Simulation summary

Q: What does LDA give for wurtzite Al0.75Sc0.25N with P on 8.33% of the anion sites (stress-free, one quasi-random Al36Sc12P4N44 cell)?
A: The κ⊥ (static, perpendicular to c, fixed strain) is 10.61 and the static dielectric tensor component ε33 at fixed strain is 15.27.

Q: What does PBEsol give for arsenic-substituted Al0.67Sc0.33N in the wurtzite structure at an anion-site concentration of 4.17% (stress-free, Al32Sc16N46As2 SQS supercell, one configuration)?
A: The κ⊥ (static, perpendicular to c, fixed strain) is 10.67 and the static dielectric tensor component ε33 at fixed strain is 13.77.

Task: estimate the r2SCAN+rVV10 result for wurtzite Al0.75Sc0.25N carrying Zn on the cation sublattice at 8.33% site occupancy and O on the anion sublattice at 8.33% site occupancy (stress-free, Al32Sc12Zn4N44O4 SQS supercell, one configuration).
Answer: κ⊥ (static, perpendicular to c, fixed strain) 9.22 and static dielectric tensor component ε33 at fixed strain 12.61

Task: estimate the HSE06 result for wz-AlN with In on 16.7% of all cation sites, ordered into alternate cation layers along c (σ = 0, Al40In8N48 supercell).
Answer: κ⊥ (static, perpendicular to c, fixed strain) 8.35 and static dielectric tensor component ε33 at fixed strain 9.52

Task: estimate the r2SCAN+rVV10 result for wurtzite GaN with Sb on 33.3% of the cation sites (stress-free, one quasi-random Ga32Sb16N48 cell) (remark: not checked against measurements).
Answer: κ⊥ (static, perpendicular to c, fixed strain) 18.16 and static dielectric tensor component ε33 at fixed strain 28.28

Q: What does PBEsol give for In-doped wurtzite Al0.83Sc0.17N with In on 8.33% of cation sites (stress-free, Al36Sc8In4N48 SQS supercell, one configuration)?
A: The κ⊥ (static, perpendicular to c, fixed strain) is 9.48 and the static dielectric tensor component ε33 at fixed strain is 11.86.

Task: estimate the HSE06 result for wurtzite AlN carrying Ti on the cation sublattice at 4.17% site occupancy and C on the anion sublattice at 4.17% site occupancy (stress-free, Al46Ti2C2N46 SQS supercell, one configuration).
Answer: κ⊥ (static, perpendicular to c, fixed strain) 8.06 and static dielectric tensor component ε33 at fixed strain 10.04

Task: estimate the r2SCAN+rVV10 result for Sb-doped wurtzite AlN with Sb on 25% of cation sites (stress-free, Al36Sb12N48 SQS supercell, one configuration).
Answer: κ⊥ (static, perpendicular to c, fixed strain) 19.34 and static dielectric tensor component ε33 at fixed strain 18.45

Task: estimate the r2SCAN result for wurtzite GaN with Er on 33.3% of the cation sites (stress-free, one quasi-random Ga32Er16N48 cell) (remark: not checked against measurements).
Answer: κ⊥ (static, perpendicular to c, fixed strain) 11.05 and static dielectric tensor component ε33 at fixed strain 13.96

Q: What does r2SCAN+rVV10 give for wurtzite-structure AlN containing 16.7 at.% magnesium and 8.33 at.% tantalum relative to total cations ((0001) film, εxx = εyy = -3%, single SQS cell (Al36Mg8Ta4N48)) (remark: not checked against measurements)?
A: The κ⊥ (static, perpendicular to c, fixed strain) is 8.15 and the static dielectric tensor component ε33 at fixed strain is 9.57.

Q: What does r2SCAN+rVV10 give for Sc-doped wurtzite GaN with Sc on 25% of cation sites ((0001) film, εxx = εyy = 0%, single SQS cell (Ga36Sc12N48)) (remark: not checked against measurements)?
A: The κ⊥ (static, perpendicular to c, fixed strain) is 10.39 and the static dielectric tensor component ε33 at fixed strain is 12.50.

Task: estimate the r2SCAN+rVV10 result for B-doped wurtzite AlN (16.7% of cations replaced), dopants in full columns along [0001] (σ = 0, Al40B8N48 supercell).
Answer: κ⊥ (static, perpendicular to c, fixed strain) 8.43 and static dielectric tensor component ε33 at fixed strain 9.72

Task: estimate the r2SCAN+rVV10 result for Er-doped wurtzite GaN with Er on 4.17% of cation sites (stress-free, Ga46Er2N48 SQS supercell, one configuration) (remark: not checked against measurements).
Answer: κ⊥ (static, perpendicular to c, fixed strain) 9.77 and static dielectric tensor component ε33 at fixed strain 10.86

Q: What does PBEsol give for Y-doped wurtzite Al0.67Sc0.33N with Y on 16.7% of cation sites (stress-free, Al24Sc16Y8N48 SQS supercell, one configuration)?
A: The κ⊥ (static, perpendicular to c, fixed strain) is 11.22 and the static dielectric tensor component ε33 at fixed strain is 17.21.

Q: What does r2SCAN give for wurtzite-structure GaN containing 8.33 at.% zinc and 8.33 at.% germanium relative to total cations (stress-free, Ga40Zn4Ge4N48 SQS supercell, one configuration) (remark: not checked against measurements)?
A: The κ⊥ (static, perpendicular to c, fixed strain) is 9.92 and the static dielectric tensor component ε33 at fixed strain is 11.07.

Q: What does r2SCAN give for wurtzite-structure AlN containing 8.33 at.% zinc and 8.33 at.% germanium relative to total cations (stress-free, Al40Zn4Ge4N48 SQS supercell, one configuration)?
A: The κ⊥ (static, perpendicular to c, fixed strain) is 8.22 and the static dielectric tensor component ε33 at fixed strain is 9.64.